Calculated properties

Rb$_{2}$K$_{4}$Tl$_{2}$SeCl$_{7}$ (space group No. 1), distant dopant pair; r2SCAN; pair interaction energy E$_{int}$ (negative values indicate attraction): -1.659 eV
In$_{4}$Al$_{7}$GeAs$_{10}$Sb$_{2}$ (space group No. 8), distant dopant pair; PBEsol (remark: doubtful: the reference from which the result counts may be unsound); pair interaction energy E$_{int}$ (negative values indicate attraction): -0.097 eV
Hf$_{15}$B$_{3}$C$_{2}$N$_{10}$ (space group No. 12), small pair separation; rev-vdW-DF2 (remark: doubtful: it includes the strain energy of another functional's geometry); pair interaction energy E$_{int}$ (negative values indicate attraction): 0.070 eV
barium strontium titanium oxide (BaSr$_{5}$TiO$_{8}$) (space group No. 1), small pair separation; rigid-ion Morse (force field); pair interaction energy E$_{int}$ (negative values indicate attraction): -0.089 eV
W$_{8}$Ge$_{2}$GaSi$_{13}$ (space group No. 107), small pair separation; mBEEF (remark: doubtful: it includes the strain energy of another functional's geometry); pair interaction energy E$_{int}$ (negative values indicate attraction): 0.170 eV
ZrSn$_{3}$S$_{5}$BrTe$_{2}$ (space group No. 8), distant dopant pair; r2SCAN+SOC (remark: doubtful: it includes the strain energy of another functional's geometry); pair interaction energy E$_{int}$ (negative values indicate attraction): -0.047 eV
intermetallic PdW$_{15}$ (space group No. 166), distant dopant pair; PBEsol (remark: doubtful); pair interaction energy E$_{int}$ (negative values indicate attraction): -0.079 eV
Mn6Cu5AuGa6 (space group P-62m), far pair; HSEsol (remark: doubtful: it includes the strain energy of another functional's geometry); pair interaction energy E$_{int}$ (negative values indicate attraction): 0.070 eV
Cd$_{2}$Sn$_{4}$Zn$_{2}$O$_{7}$N (space group No. 1), distant dopant pair; MACE-MPA-0+D3(BJ) (machine-learned potential); pair interaction energy E$_{int}$ (negative values indicate attraction): 0.025 eV
Zn2Au10Ga9Sb9 (space group P31m), close pair; PET-MAD-S 1.6 (machine-learned potential); pair interaction energy E$_{int}$ (negative values indicate attraction): -0.097 eV
Cs$_{6}$Na$_{3}$Ir$_{3}$O$_{2}$Cl$_{16}$ (space group No. 1), intermediate pair configuration; PET-OMat-S (machine-learned potential); pair interaction energy E$_{int}$ (negative values indicate attraction): -0.033 eV
Pd8Te7Cl (space group Pmm2), middle pair; HSE06 (remark: doubtful: it includes the strain energy of another functional's geometry); pair interaction energy E$_{int}$ (negative values indicate attraction): 0.257 eV